When a Cu atom occupying a Ni lattice site in NiCo2SiGe (#187) (1 in every 6, with +1.5% equibiaxial strain parallel to (0001) in the ordered crystal's frame) is calculated with PBE, the a is 3.846 angstrom, the c lattice constant is 4.931 angstrom, the mean distance between the dopant and its 11 nearest neighbours is 2.450 angstrom and the relative change in volume per atom is -0.151 %.

When a (0001) surface slab of Si3N4 (~7 Å thick, outermost N replaced by Sb) is calculated with PBEsol, the calculated energy band gap is 1.47 eV.

We ran LDA on Zn substituting for Mg (8-fold site) in Li4Mg3Cd (R-3m) (1 in 12) and found that its N(E) within ~0.4 eV of EF is 0.361 states/eV per atom.

We ran r²SCAN on neutral Zr on the Ta site (site 3 of 3) in Zr2Ta5C7 (#12) (28-site supercell, all Δμ = 0 relative to the elemental phases) and found that its energy of formation is -0.63 eV.

We ran r²SCAN on the (100) face of baddeleyite-type TiO2 (#14) (d_slab = 9.4 Å) and found that its IP is 7.91 eV. Experimentally, TiO2 (phase not stated) has an ionisation energy of 7.3 eV.

When the (010) face of PbSi2Ge3 (#44) (d_slab = 12.2 Å) is calculated with PBEsol, the mean nearest-neighbour (NN) spacing is 2.465 angstrom, the slab thickness between the outermost nuclei is 11.51 angstrom and the shortest interatomic distance is 2.382 angstrom.

When GaScAlBN4 (Aem2) is calculated with MACE-MPA-0 (machine-learned potential), the VRH shear modulus G is 83.99 GPa, the Young's modulus E in the Hill approximation is 218.8 GPa, the Γ-point frequency of the computational cell's topmost phonon branch is 745.4 cm-1, the Poisson's ratio (Voigt–Reuss–Hill average) is 0.302, the polycrystalline longitudinal elastic wave velocity vl is 8.360 km/s and the S-wave velocity of the polycrystalline material is 4.450 km/s.

When the (010) face of ScInN2 (#59) (d_slab = 9.2 Å) is calculated with WC (remark: doubtful: it includes the strain energy of another functional's geometry), the surface energy σ is 1.06 J m-2.

When Zr3CN (#148) is calculated with PBE (remark: doubtful: it includes the strain energy of another functional's geometry), the E_f is -1.15 eV atom⁻¹.

We ran PBE+D3(BJ) on α-BeI2 and found that its Γ-point frequency of the computational cell's topmost phonon branch is 494.8 cm-1.

When MgCd2Zn3O6 (#47) is calculated with MACE-MPA-0 (machine-learned potential), the volume per atom is 11.4 Å³ per atom.

We ran WC on AlIn3P4 (#215) and found that its CBM effective mass is 0.10 m0.

We ran PBE on the (10-10) face of RbC8 (#191) (d_slab = 17.1 Å) and found that its E_vac − EF is 2.54 eV.

When NbSn2S4Se2 (#8) is calculated with LDA (remark: doubtful: it includes the strain energy of another functional's geometry), the E_f is -0.60 eV atom⁻¹.

When the (100) face of In2GaSb3 (#44) (d_slab = 9.0 Å) is calculated with PBEsol, the calculated lowest direct bandgap is 0.732 eV.

When the (100) face of ZrCuSiAs (#129) (d_slab = 9.1 Å) is calculated with PBEsol, the surface energy σ is 1.84 J m-2.